Calculated properties

In4Se3S (space group P3m1), P3m1 order with 17% unlike pairs | PBE+D3(BJ) | volume 28.2 Å³ per atom
VW₄N₅ (space group #187), -2.25% biaxial strain in the (0001) plane | DFT (PBE) | volume 9.8 Å³ per atom